First-principles data

## single Ir atom on freestanding monolayer h-BN with one N vacancy
RPBE on r2SCAN+rVV10 geometries results
remark: not checked against measurements; leaving the opening costs more
top-to-bottom penetration barrier (E_b) from the as-landed adsorbed state: 4.24 eV
out-of-plane diffusion barrier across the sheet from the bottom side, from the landing site: 4.24 eV